With DFT (r2SCAN), we obtain for the (101̄0) surface plane of GaAl₂Li₃O₆ (space group P31m, No. 157) (13.9 Å thick) a calculated min. direct gap of 2.343 eV.
Calculations on the (112̄0) surface plane of wurtzite ZnTe (space group P6₃mc, No. 186) (8.7 Å thick) with DFT-PBEsol yield a CBM depth below vacuum of 3.44 eV. Experimentally, ZnTe (cubic, F-43m) has an electron affinity of 3.53 eV (298 K).
With HSE06@PBE, we obtain for the (101̄0) surface plane of Mo₂AlKO₈ (space group P3̄m1, No. 164) (9.7 Å thick) a calculated min. direct gap of 2.205 eV.
Calculations on the (112̄0) surface plane of ferroelectric TaLiO₃ (10.3 Å thick) with DFT-PBE yield a CBM depth below vacuum of 3.31 eV.
Calculations on the (112̄0) surface plane of Sn₂Ag₂Co (space group P6̄m2, No. 187) (8.8 Å thick) with r2SCAN+rVV10 (remark: doubtful: it includes the strain energy of another functional's geometry) yield a surface energy per unit area of 1.17 J m⁻².
Calculations on the (010) surface plane of SnGeSiN₄ (space group P2₁/m, No. 11) (6.3 Å thick) with r2SCAN+D3(BJ) (remark: doubtful: it includes the strain energy of another functional's geometry) yield a surface energy per unit area of 2.14 J m⁻².
Calculations on the (110) surface plane of bct In (4.9 Å thick) with DFT-PBE yield a density of states within about 0.2 eV of the Fermi energy of 0.765 states/eV per atom.
With MACE-MPA-0 (machine-learned potential), we obtain for Mg2Zn3O5 (space group Imm2) a formation energy from the elements of -2.04 eV per atom.
With DFT (LDA), we obtain for substitutional aluminum on the tin site (AlSn) in inverse spinel SnMg₂O₄ (space group Imma, No. 74) (1 of 4 replaced) (remark: doubtful: it includes the strain energy of another functional's geometry) an energy of substitution of -1.57 eV.
With PBEsol+D3, we obtain for the (010) surface plane of Zn₅HgTe₆ (space group Cm, No. 8) (19.5 Å thick) a CBM depth below vacuum of 3.84 eV.
With PET-OMat-S (machine-learned potential), we obtain for Si2Ge5C (space group P-42m) a V/N of 19.6 Å³ per atom.
With DFT (LDA), we obtain for the (100) surface of TiGeSi (space group Fdd2) (4.9 Å film) a density of states within about 0.2 eV of the Fermi energy of 0.508 states/eV per atom.